Computed values

We ran AM05 on rhombohedral CaSr2 [R-3m, #166] and found that its density of states within about 0.2 eV of the Fermi level is 1.446 states/eV per atom and its mean Fermi velocity is 2.574 10⁵ m/s.
We ran DFT-HSE06 on tetragonal AlNi2Y [P4/mmm, #123] and found that its density of states within about 0.2 eV of the Fermi level is 0.421 states/eV per atom and its mean Fermi velocity is 6.079 10⁵ m/s.
We ran DFT-r2SCAN on trigonal Cr2O [P-3m1, #164] (remark: not the ground state; doubtful) and found that its density of states within about 0.2 eV of the Fermi level is 1.251 states/eV per atom and its mean Fermi velocity is 2.659 10⁵ m/s.
We ran DFT (LDA) on hexagonal Ag3In [P-6m2, #187] (on the lattice of Ag3Al) and found that its density of states within about 0.2 eV of the Fermi level is 0.202 states/eV per atom and its mean Fermi velocity is 11.73 10⁵ m/s.
We ran DFT-r2SCAN on trigonal Hf3S2Se2Te2 [P3m1, #156] (-2.25% biaxial strain in the (0001) plane, other dimensions held) and found that its density of states within about 0.2 eV of the Fermi level is 0.203 states/eV per atom.
When Cu2HgSnSe2Te2 [Fmm2] (+1% uniaxial strain along [010]) is calculated with DFT-r2SCAN, the density of states within about 0.2 eV of the Fermi level is 0.087 states/eV per atom, the energy relative to the unstrained cell is 0.473 meV/atom and the uniaxial stress, positive in tension is 0.534 GPa.
We ran LDA (VWN) on cubic In2NiPd [Fm-3m, #225] and found that its density of states within about 0.2 eV of the Fermi level is 0.410 states/eV per atom and its mean Fermi velocity is 8.559 10⁵ m/s.
When tetragonal Ag4AuNi [P4/mmm, #123] is calculated with r2SCAN+rVV10, the density of states within about 0.2 eV of the Fermi level is 0.419 states/eV per atom.
When monoclinic MoNbS6V [Cm, #8] (-1% biaxial strain in the (001) plane) is calculated with DFT-r2SCAN, the density of states within about 0.2 eV of the Fermi level is 0.281 states/eV per atom.
When orthorhombic Pt2SnSr2 [Immm, #71] is calculated with SCAN, the density of states within about 0.2 eV of the Fermi level is 0.480 states/eV per atom.
When tetragonal AlNb2W [P4/mmm, #123] is calculated with DFT-r2SCAN, the density of states within about 0.2 eV of the Fermi level is 0.645 states/eV per atom, the mean Fermi velocity is 3.216 10⁵ m/s, the Drude plasma energy (mean over directions) is 3.792 eV, the Drude plasma energy (in the basal plane) is 4.128 eV, the Drude plasma energy (along c) is 3.009 eV and the resistivity times mean free path, ρλ (mean over directions) is 13.92 10⁻¹⁶ Ω m².
We ran BLYP on cubic IrRh3 [Pm-3m, #221] and found that its density of states within about 0.2 eV of the Fermi level is 1.284 states/eV per atom and its mean Fermi velocity is 4.934 10⁵ m/s.
We ran TASK on rhombohedral As3B4InN2 [R3m, #160] and found that its density of states within about 0.2 eV of the Fermi level is 0.116 states/eV per atom.
We ran DFT-PBEsol on orthorhombic ordered MoSi0.5Ge0.5 [Cmmm, #65] and found that its density of states within about 0.2 eV of the Fermi level is 0.824 states/eV per atom, its mean Fermi velocity is 5.311 10⁵ m/s, its shear modulus (Hill average) is 59.07 GPa, its Young's modulus (Hill average) is 161.3 GPa, its Poisson's ratio (Hill average) is 0.366 and its longitudinal speed of sound in a polycrystal is 5.809 km/s.
When tetragonal S4V5 [I4/m, #87] is calculated with DFT-HSE06, the density of states within about 0.2 eV of the Fermi level is 0.373 states/eV per atom.
We ran DFT-HSE06 on TaMoSi [P-62m] and found that its density of states within about 0.2 eV of the Fermi level is 0.245 states/eV per atom, its shear modulus (Hill average) is 140.0 GPa, its Young's modulus (Hill average) is 354.5 GPa, its elastic constant C11 is 436.3 GPa, its elastic constant C12 is 170.4 GPa and its elastic constant C13 is 167.9 GPa.
We ran r2SCAN+SOC on tetragonal PSr2 [I4_1/amd, #141] and found that its density of states within about 0.2 eV of the Fermi level is 0.779 states/eV per atom.
When orthorhombic GeHfPdSi [Pmn2_1, #31] is calculated with DFT-PBEsol, the density of states within about 0.2 eV of the Fermi level is 0.388 states/eV per atom, the shear modulus (Hill average) is 35.17 GPa, the Young's modulus (Hill average) is 97.15 GPa, the Poisson's ratio (Hill average) is 0.381, the longitudinal speed of sound in a polycrystal is 4.405 km/s and the transverse speed of sound in a polycrystal is 1.931 km/s.
When rhombohedral N2Sc2Zr [R-3m, #166] is calculated with optB88-vdW, the density of states within about 0.2 eV of the Fermi level is 0.500 states/eV per atom.
We ran HSE12s on tetragonal AuCu2Zn5 [I4/mmm, #139] and found that its density of states within about 0.2 eV of the Fermi level is 0.224 states/eV per atom.
When tetragonal AgGa2Zr [P4/mmm, #123] (at 4.5 GPa) is calculated with DFT-PBEsol, the density of states within about 0.2 eV of the Fermi level is 0.344 states/eV per atom and the mean Fermi velocity is 6.394 10⁵ m/s.
We ran r2SCAN+rVV10+SOC on orthorhombic AgSnSrZn2 [Imm2, #44] and found that its density of states within about 0.2 eV of the Fermi level is 0.423 states/eV per atom.
When Ti4IrCu [P4/mmm] is calculated with MS0, the density of states within about 0.2 eV of the Fermi level is 0.502 states/eV per atom.
When orthorhombic Rh2W [Cmcm, #63] is calculated with DFT-r2SCAN, the density of states within about 0.2 eV of the Fermi level is 0.616 states/eV per atom.